{"compound": "an isolated pair of neutral Tc and Ag atoms", "system": "lowest electronic state found, head-on collision, by centre-of-mass energy", "method": "scalar-relativistic CCSD(T)", "remark": "not checked against measurements", "r_min at 1 eV [Å]": 2.078, "r_min at 3 eV [Å]": 1.937, "r_min at 100 eV [Å]": 1.160, "r_min at 300 eV [Å]": 0.923, "r_min at 1000 eV [Å]": 0.695}
{"compound": "gas-phase protolysis Ru(EtCp)(dmpd) + N2H4 → Ru(NH2NH)(EtCp) + Hdmpd", "system": "Hdmpd: 2,4-dimethyl-1,3-pentadiene, dmpd: 2,4-dimethylpentadienyl", "method": "ωB97M-V//ωB97X-D3(BJ)", "remark": "this method missed its lab check on transition metals' reaction enthalpies", "ΔH of reaction at 298 K [kJ mol⁻¹]": 150.6, "molar Gibbs energy change on reaction at 100 °C and a pressure of 1 bar [kJ mol⁻¹]": 127.4, "molar Gibbs energy change on reaction at 200 °C and a pressure of 1 bar [kJ mol⁻¹]": 121.8, "molar Gibbs energy change on reaction at 300 °C and a pressure of 1 bar [kJ mol⁻¹]": 116.4, "molar Gibbs energy change on reaction at 400 °C and a pressure of 1 bar [kJ mol⁻¹]": 111.0}
{"compound": "SiC", "space_group": "#186", "system": "Frank partial of vacancy type, 4H form, displacement vector 1/4[0001], line sense along ⟨11-20⟩, bounding a fault on (0001), best core structure found by energy, cores of the dipole array 16 Å apart", "method": "HSE06 on r2SCAN geometries", "remark": "not checked against measurements; a split core, whose energy depends on the cell", "average line energy of the C- and Si-terminated dislocation cores, sum of core, elastic strain and fault terms [eV/Å]": 2.451}
{"compound": "low-density a-InGaZnO4 (ρ = 4.75 g/cm³)", "system": "O atom (bonded to 1 In and 2 Ga; 2.59 Å from the defect) at interstitial H (charge -1; as H on metal; nearest metals Ga at 1.7 Å, Zn at 1.8 Å, Ga at 3.1 Å, In at 3.4 Å and In at 3.5 Å)", "method": "LAK on r2SCAN geometries", "remark": "such values missed their lab check; a learned potential made the glass; usually not the lowest form at this charge", "¹⁷O QCC (C_Q) [MHz]": 3.97}
{"compound": "the gas-phase dissociation AlCl2(SMe) → AlCl(SMe) + Cl", "method": "r2SCAN-D4//ωB97X-D3(BJ)", "remark": "not checked against measurements", "energy required to break the bond at T = 0 K [eV]": 4.92}
{"compound": "the gas-phase protolysis GeCl4 + HI → GeCl3I + HCl", "method": "ωB97M-V//ωB97X-D3(BJ)", "remark": "this method missed its lab check on activation energies", "ΔH‡ (298 K, singlet path, vs. separated reactants) [kJ mol⁻¹]": 144.5}
{"compound": "dissociative electron attachment to gas-phase H2NCH2CH2NH2 yielding NH2CH2CH2NH⁻ + H", "system": "parent molecule: ethylenediamine", "method": "PBE0-D3(BJ)//ωB97X-D3(BJ)", "remark": "not checked against measurements", "Eth (thermochemical, 0 K) [eV]": 3.37}
{"compound": "amorphous In-Ga-Zn oxide (In:Ga:Zn = 2:2:1)", "system": "In atom (bonded to 6 O; 2.75 Å from the defect) at interstitial H (charge +1; as a hydroxyl; nearest metals In at 2.3 Å, In at 2.6 Å, In at 2.7 Å, In at 2.7 Å and Ga at 3.0 Å)", "method": "DFT-r2SCAN", "remark": "not checked against measurements; a learned potential made the glass; includes a lasting rearrangement of the glass; without the cell's charged background, about 0.2 eV higher per unit of positive charge; with the core hole its sign may differ", "initial-state In 1s core-level shift (CLS) from the mean In binding energy in the defect-free film [eV]": -0.32, "ΔEB(In 1s, initial state) with respect to the same site in the defect-free cell [eV]": -0.13}